Computed values

r2SCAN meta-GGA predicts that Al2Ge (P4/nmm) has a ρ of 4.07 g cm⁻³, a formation energy with respect to competing phases of 180 meV per atom, an energy of cohesion of 3.51 eV/atom and a DOS at the Fermi level of 0.40 per eV per atom.

r2SCAN+rVV10 gives AlNiAsSe (P-3m1) a ρ of 4.91 g cm⁻³, a formation energy with respect to competing phases of 136 meV per atom, an energy of cohesion of 4.12 eV/atom and a DOS at the Fermi level of 0.25 per eV per atom.

r2SCAN+rVV10 predicts that HfSr₂S₄ (Pbam) has a ρ of 4.64 g cm⁻³, a formation energy with respect to competing phases of 30 meV per atom and an energy of cohesion of 5.47 eV/atom.

r2SCAN+rVV10 predicts that ZrSeF₂ (P-1) has a ρ of 5.04 g cm⁻³, a formation energy with respect to competing phases of 40 meV per atom and an energy of cohesion of 5.72 eV/atom.

r2SCAN meta-GGA predicts that TiInO (Pmmn) has a ρ of 5.75 g cm⁻³, a formation energy with respect to competing phases of 190 meV per atom, an energy of cohesion of 4.99 eV/atom and a DOS at the Fermi level of 0.32 per eV per atom.

r2SCAN+rVV10 predicts that MnTlCs₂ICl₅ (P4/mmm) has a ρ of 4.32 g cm⁻³, a formation energy with respect to competing phases of 69 meV per atom, an energy of cohesion of 3.20 eV/atom and a DOS at the Fermi level of 0.15 per eV per atom.

r2SCAN meta-GGA predicts that In7Si (P21/m) has a ρ of 6.73 g cm⁻³, an energy of cohesion of 2.65 eV/atom and a DOS at the Fermi level of 0.42 per eV per atom.

r2SCAN meta-GGA gives Sc5C3As (Cmcm) a ρ of 3.99 g cm⁻³, a formation energy with respect to competing phases of 19 meV per atom, an energy of cohesion of 5.94 eV/atom and a DOS at the Fermi level of 0.20 per eV per atom.

r2SCAN+U gives NbFeCuO₆ (P2₁) a ρ of 4.94 g cm⁻³, a formation energy with respect to competing phases of 61 meV per atom and a DOS at the Fermi level of 0.19 per eV per atom.

Experimentally, MgCO3 (R-3c) has a density of 3.05 g/cm³ (magnesite, approximate, natural mineral) and a cohesive energy of 2707.7 kJ/mol, or 5.6127 eV per atom (enthalpy of atomisation at 298 K). r2SCAN meta-GGA predicts that magnesite (magnesium carbonate) (R-3c) has a ρ of 3.04 g cm⁻³, a formation energy with respect to competing phases of -149 meV per atom and an energy of cohesion of 5.76 eV/atom.

In the lab, MoCaO3 (Pnma) shows a density of 5.171 g/cm³ (perovskite type, X-ray cell volume). r2SCAN+rVV10 gives MoCaO₃ (Pnma) a ρ of 5.21 g cm⁻³, a formation energy with respect to competing phases of 28 meV per atom, an energy of cohesion of 6.02 eV/atom and a DOS at the Fermi level of 0.26 per eV per atom.

r2SCAN meta-GGA gives Zn₂PN₃ (Imm2) a ρ of 5.42 g cm⁻³, a formation energy with respect to competing phases of 89 meV per atom and an energy of cohesion of 3.91 eV/atom.

r2SCAN meta-GGA gives IrAlSr₂S₅ (P2₁/c) a ρ of 4.25 g cm⁻³ and a formation energy with respect to competing phases of 87 meV per atom.

r2SCAN+rVV10 gives Ga₄AgP₃Se₂ (C2/c) a ρ of 4.94 g cm⁻³, a formation energy with respect to competing phases of 32 meV per atom and an energy of cohesion of 3.62 eV/atom.

r2SCAN meta-GGA predicts that GaMn (P2₁) has a ρ of 6.95 g cm⁻³, a formation energy with respect to competing phases of 103 meV per atom, an energy of cohesion of 3.17 eV/atom and a DOS at the Fermi level of 0.54 per eV per atom.

r2SCAN meta-GGA gives Al₂AuCr (P-3m1) a ρ of 7.51 g cm⁻³, a formation energy with respect to competing phases of 4 meV per atom, an energy of cohesion of 3.88 eV/atom and a DOS at the Fermi level of 0.23 per eV per atom.